First-principles data

formula  space group  theory  calculated band gap [eV]
KNbO3  Amm2  GW (G₀W₀@PBE)  3.2